2H-aluminum nitride, Be<sub>Al</sub>–Vac<sub>N</sub> pair, charge 0, Cs symmetry, atom: the defect's Be, with 3 N as neighbours by RPBE at r²SCAN's lattice => single-atom (Einstein) wavenumber (stiffest axis, with all other atoms held) 678 cm-1
4H-silicon carbide, O<sub>C</sub>–F<sub>i</sub> pair, 4H polytype, charge 0, Cs symmetry, atom: the defect's O, with 2 Si as neighbours by r²SCAN (remark: may depend on the cell's size and k-points) => single-atom (Einstein) wavenumber (stiffest axis, with all other atoms held) 940 cm-1, single-atom (Einstein) wavenumber (middle axis, with all other atoms held) 560 cm-1, single-atom (Einstein) wavenumber (softest axis, with all other atoms held) 313 cm-1